Computed values

Calculations on the fcc Al Σ13(320)[001] STGB with GGA-PBEsol (remark: not checked against measurements) yield an interfacial work of separation of 1.87 J m-2.
Calculations on the aqueous cleavage of the Si-O bond of Si(OH)3-OSiF3 (a cluster model of SiO2) by OH⁻ (3 further explicit waters, etchant at 1 mol/L, associative path) with PBE0-D3(BJ)/SMD//B3LYP-D4 (remark: this method missed its lab check) yield an effective activation Gibbs energy at 25 °C (maximum rise above the lowest preceding minimum, reactants included) of 56.3 kJ mol⁻¹ and a log10 k (Eyring, per bond, k in s⁻¹, 25 °C, 1 M etchant) of 2.9.